First-principles data

r²SCAN+rVV10 predicts that HCl/hydroxylated bixbyite Y<sub>2</sub>O<sub>3</sub>(111), bridging OH density 3.1 nm⁻² (molecularly adsorbed at 0.52 per nm²) (remark: at best metastable, as a reacted form is lower in r2SCAN+rVV10) has a net Bader charge on the adsorbate of -0.02 e and a vacuum level shift on adsorption of -0.15 eV.

r²SCAN+rVV10 gives one Zn atom on free-standing monolayer 1T-SnS2 with one S vacancy in the upper face (at its deepest site) (remark: a lower state that displaces an atom of the sheet isn't counted) a height above the sheet's mid-plane of -1.09 Å, a Bader charge of Zn of 0.94 e, a Hirshfeld moment of Zn of 0.00 μB, a net spin moment of 0 μB and a shortest Zn-S distance of 2.25 Å.

r²SCAN predicts that interstitial O in amorphous In-Zn oxide (In:Zn = 1:3) (at a site where it rests at charge 0 as a peroxide ion, with O bonded to Zn at 1.94 Å, In at 2.17 Å, and O bonded to Zn at 1.98 Å, In at 2.24 Å, In at 2.63 Å) (remark: a learned potential made the glass; not checked against measurements, and a related check on crystals missed; a single hole may be bound too weakly; one site in one model; includes a lasting rearrangement of the glass) has an effective correlation energy U of -0.60 eV.

r²SCAN+rVV10 gives HNMe2 adsorbed on hydroxylated monoclinic HfO2(-111), with 2.3 terminal OH and 2.3 bridging OH per nm² (molecularly adsorbed at 0.76 per nm²) (remark: not checked against measurements) an adsorption energy (negative if bound) of -1.53 eV.

CCSD(T)//ωB97X-D3(BJ) predicts that the dipolar dissociation (DD) channel e + SnH<sub>2</sub>Cl → H⁻ + [SnHCl]⁺ + e (gas phase, rearranged cation) (remark: not checked against measurements) has a thermochemical threshold energy at 0 K of 9.39 eV.

harmonic transition-state theory on optB88-vdW//rev-vdW-DF2 gives the reaction Al(CH3CH(CH2)CH3)(N(CH3)2)* → Al(N(CH3)2)* + CH3CH(CH2)CH3* on Al-terminated Al3Ti(110) (remark: the same calculation in rev-vdW-DF2 missed its lab check on barriers; a lower minimum than the products' lies just after the saddle) a log10 of the backward rate constant in s⁻¹ (300 °C, per site at unit coverages) of 12.6.

r²SCAN predicts that RuAl in Pm-3m, No. 221 has a bulk modulus (uniform strain with no internal relaxation) of 222 GPa.

RPBE on PBEsol geometries gives interstitial B at the 1/2⟨111⟩ screw dislocation in W in Im-3m (Burgers vector 1/2⟨111⟩, line along ⟨111⟩, one defect per 8.2 Å of line) (remark: the same calculation in r2SCAN missed its lab check) a binding energy to the dislocation (positive if they attract) of 1.99 eV.

optB88-vdW//r²SCAN+rVV10 gives the reaction RuCp2 → C10H9Ru* + H* (by C-H scission, on the surface's metal atoms; RuCp2 = bis(cyclopentadienyl)ruthenium) at a full inhibitor layer of butanal (bound by butanal → C4H7O* + ½ H2; 5.6 per nm²) on bare TiN(100) (1.78 nm² cell) (remark: not checked against measurements; from a constrained structure, not a true saddle) a transition-state energy (relative to the separated reactants) of 4.98 eV, an activation barrier (from the adsorbed state) of 5.75 eV and a shift of the transition-state energy by the inhibitor (inhibited less uninhibited surface, each at its best site) of 4.30 eV.

vdW-DF2 gives the OH adsorption complex on clean Rh(111) (molecularly adsorbed at 1.01 per nm²) (remark: the same calculation in r2SCAN+rVV10 missed its lab check) an adsorption energy (negative if bound) of -2.71 eV.

PBEsol gives a 6-atom Pt cluster on bare TaC(100) (lowest form found, unreacted with the surface) (remark: the same calculation in r2SCAN+rVV10 missed its lab check; a larger cell may hold a lower, longer shape) an energy to detach one atom as an isolated adatom of 0.68 eV.

PBEsol ΔSCF on r²SCAN geometries predicts that a Ti atom (bonded to 6 N at 2.11 to 2.16 Å; 2.3 Å into the electrode from the electrode's outer plane that the polarization points towards) in a stack of TiN(111)/Hf<sub>0.5</sub>Zr<sub>0.5</sub>O<sub>2</sub> (orthorhombic)/TiN(111) + 5.6 O/nm² (remark: atoms' shifts narrowly missed their lab check; one small model of the interface; the oxide has a head-to-head domain wall) has a core-level Ti 2p3/2 binding energy (from the Fermi level, calibrated to one measured line) of 455.58 eV, a core-level Ti 2p binding-energy shift (relative to the mean line inside the electrode) of -0.01 eV, an initial-state part of the Ti 2p shift (relative to the mean line inside the electrode) of -0.01 eV and a final-state (screening) part of the Ti 2p shift (relative to the mean line inside the electrode) of 0.00 eV.